DFT results

formula & space group & system & theory & remark & result \\
\hline
Cs4Au2AsP & Amm2 & -2.4% uniaxial strain along [100] & DFT (PBEsol) & - & orientationally averaged effective hole mass (harmonic average) 0.790 m_e; elastic strain energy 0.927 meV/atom; tension-positive uniaxial stress -0.359 GPa \\
carborundum (SiC) & P$\bar{4}$m2 & -1% biaxial strain in the (001) plane & DFT (r2SCAN) & - & DOS near E$_{F}$ (about ±0.2 eV) 0.226 states/eV per atom; elastic strain energy 1.908 meV/atom; average in-plane normal stress (+ tensile, − compressive) -3.081 GPa \\
CaLa$_{2}$O$_{4}$ & Cmcm & - & SevenNet-l3i5 (machine-learned potential) & - & ΔE$_{f}$ -3.16 eV atom⁻¹ \\
Ga$_{2}$Al$_{2}$BAs$_{5}$ & R3m & - & SevenNet-0 (machine-learned potential) & - & ΔE$_{f}$ -0.23 eV atom⁻¹ \\
Hg2Zn5Te7 & I-4m2 & - & Stillinger-Weber (force field) & without LO-TO splitting & ω$_{max}$(Γ) 276 cm^-1 \\
CaSbTe$_{2}$F & P4/nmm & - & DFT (LDA) & - & mean atomic volume 25.7 Å3/atom \\
Zr$_{8}$Co$_{3}$Cu & C222 & - & PET-OMat-S (machine-learned potential) & - & mean atomic volume 18.6 Å3/atom \\
FePd$_{3}$ & I4/mmm & - & DFT (LDA) & - & uniaxial magnetocrystalline anisotropy constant K$_{u}$ (positive for easy axis) -0.541 MJ/m³; local orbital moment on the most magnetic species 0.094 Bohr magnetons; Poisson's ratio (Hill) 0.340; longitudinal sound speed in the polycrystalline material 5.335 km s⁻¹; isotropic aggregate V$_{S}$ 2.630 km s⁻¹; θ$_{D}$^el 368.5 K \\
PbHg$_{2}$Te$_{3}$ & P$\bar{3}$m1 & at 3 GPa & revTPSS & - & computed energy band gap 0.00 eV \\
TaNb & Pmm2 & - & AM05 & doubtful: it includes the strain energy of another functional's geometry & ΔE$_{f}$ 0.00 eV atom⁻¹ \\
Li$_{3}$AcBi$_{2}$ & P$\bar{3}$m1 & - & MS0 & - & mean atomic volume 25.2 Å3/atom \\
NbMnGa & P63/mmc & - & DFT (PBEsol) & - & Poisson's ratio (Hill) 0.303; longitudinal sound speed in the polycrystalline material 5.422 km s⁻¹; isotropic aggregate V$_{S}$ 2.885 km s⁻¹; θ$_{D}$^el 394.4 K \\